- alpha-Hg2MoO4 [No. 15]: r²SCAN+rVV10 directional harmonic mean hole mass ⟨1/mh*⟩⁻¹ 0.558 m_0
- GeSb2S4, sheet: PBE+D2 (remark: doubtful: it includes the strain energy of another functional's geometry) E_f -0.22 eV atom⁻¹
- hexagonal In1 Mo3 Se3 [No. 176], under biaxial strain of -1% in the (0001) plane: GGA-PBEsol E(ε) − E(0) 1.010 meV/atom, mean in-plane stress σ∥ (positive = tensile) -0.597 GPa
- monoclinic ordered InP0.2As0.4Sb0.4 [No. 8]: DFT-LDA E_f -0.15 eV atom⁻¹
- orthorhombic Si8 Ta1 Ti2 V1 [No. 21]: r²SCAN calculated band-gap energy 0.00 eV
- monoclinic Co3 Pd1 [No. 12]: GGA-PBEsol volume 11.6 Å3/atom
- orthorhombic Cu1 Ga2 Li1 S4 [No. 42]: MS2 calculated band-gap energy 1.57 eV
- tetragonal Na1 P1 Pd1 Se4 [No. 140]: PET-OMAD-S (machine-learned potential) volume 25.7 Å3/atom
- SbBN2 [P-3m1]: rev-vdW-DF2 E_f 0.39 eV atom⁻¹
- orthorhombic Al2 As2 B1 P1 [No. 44]: GGA-PBE frequency of the lowest Γ-point optical mode (negative values denote imaginary frequencies) 89.40 1/cm
- monoclinic Ge4 Si1 Sn2 Zr1 [No. 6]: r²SCAN average nearest-neighbor distance at the 4-coordinate Zr site 2.648 Å
- RuMnCoSi [F-43m]: GGA-PBE density of states within about 0.2 eV of the Fermi energy 0.491 states/eV per atom, average vF 1.757 10⁵ m/s, spin polarization near the Fermi level 97.05 %, highest spin magnetic moment among all atomic sites 3.120 Bohr magnetons
- monoclinic ordered AlP0.5As0.5 [No. 8]: GFN1-xTB (tight binding) volume 21.4 Å3/atom
- Mo2SeTe3 [P-6m2], -0.5% biaxial strain in the (0001) plane: PBE0@PBE calculated smallest direct gap 1.700 eV
- trigonal Ge1 S1 Se1 [No. 156]: DFT-LDA E_f -0.23 eV atom⁻¹
- trigonal ordered ZnSe0.5Te0.5 [No. 156], under an applied pressure of 4 GPa: GGA-PBEsol a-axis length 4.046 Å, cell parameter along the c axis 6.671 Å, mass per unit volume 5.923 g/cm3, mean NN distance 2.442 Å, minimum distance from Zn to its nearest neighbors 2.394 Å, maximum first-shell Zn–neighbour separation r_max 2.576 Å